DFT results

* MnCuGa (P-62m), Al_Ga, substitution level 1/9: PBEsol+DMFT maximum PM-phase persistent d-shell moment 3.127 μ_B, largest equal-time local magnetic moment of any d shell 3.365 μ_B
* W3MoGe2Si6 (C2/m): PBEsol+DMFT maximum PM-phase persistent d-shell moment 0.053 μ_B, largest equal-time local magnetic moment of any d shell 1.667 μ_B
* Rh3Ni4 (I4/mmm), (001) surface, 12.2 Å film: PBEsol+DMFT maximum PM-phase persistent d-shell moment 0.301 μ_B, largest equal-time local magnetic moment of any d shell 1.314 μ_B, mass enhancement m*/m 1.769
* Nb3VTe8 (R-3m), freestanding sheet, 1 layer thick: PBEsol+DMFT (remark: not the ground state) maximum PM-phase persistent d-shell moment 1.992 μ_B, largest equal-time local magnetic moment of any d shell 2.542 μ_B
* PtNi6Ge (P-6m2), H_i^{×}, simulation box of 24 atoms: PBEsol+DMFT maximum PM-phase persistent d-shell moment 0.214 μ_B, largest equal-time local magnetic moment of any d shell 1.028 μ_B
* Ir2CoNiAl4 (P4/mmm), Ag substituting for Ni, 1 in 4: PBEsol+DMFT maximum PM-phase persistent d-shell moment 0.353 μ_B, largest equal-time local magnetic moment of any d shell 1.365 μ_B
* fct CoPt, Si_Co, substitution level 1/16: PBEsol+DMFT maximum PM-phase persistent d-shell moment 1.358 μ_B, largest equal-time local magnetic moment of any d shell 1.812 μ_B
* HfCrRuAl (F-43m), Mo substituting for Cr, 1 in 8: PBEsol+DMFT maximum PM-phase persistent d-shell moment 3.152 μ_B, largest equal-time local magnetic moment of any d shell 3.437 μ_B
* MnHg7S8 (Fmm2), near configuration: PBEsol+DMFT maximum PM-phase persistent d-shell moment 4.762 μ_B, largest equal-time local magnetic moment of any d shell 4.787 μ_B
* FeCo6Ni2, slab cut parallel to the (001) plane, thickness: approx. 10 Å, indexing: ordered cell: PBEsol+DMFT maximum PM-phase persistent d-shell moment 1.721 μ_B, largest equal-time local magnetic moment of any d shell 2.336 μ_B
* V2W3CN4 (P3m1), Va_W^{×} (site 3 of 3), simulation box of 40 atoms: PBEsol+DMFT maximum PM-phase persistent d-shell moment 0.072 μ_B, largest equal-time local magnetic moment of any d shell 1.720 μ_B
* (10-10) CrNi5 surface (P-62m), 3.7 Å thick film: PBEsol+DMFT maximum PM-phase persistent d-shell moment 3.711 μ_B, largest equal-time local magnetic moment of any d shell 3.908 μ_B
* Zr3Nb3Sn2Pb (P-62m): PBEsol+DMFT maximum PM-phase persistent d-shell moment 0.338 μ_B, largest equal-time local magnetic moment of any d shell 1.818 μ_B, mass enhancement m*/m 1.184
* V4N5 (I4/m): PBEsol+DMFT maximum PM-phase persistent d-shell moment 0.165 μ_B, largest equal-time local magnetic moment of any d shell 1.656 μ_B, mass enhancement m*/m 1.283
* Lu2Cu2O5 (C2/m): PBEsol+DMFT maximum PM-phase persistent d-shell moment 0.718 μ_B, largest equal-time local magnetic moment of any d shell 0.899 μ_B
* L12 CrPd3 (Pm-3m): PBEsol+DMFT maximum PM-phase persistent d-shell moment 4.172 μ_B, largest equal-time local magnetic moment of any d shell 4.286 μ_B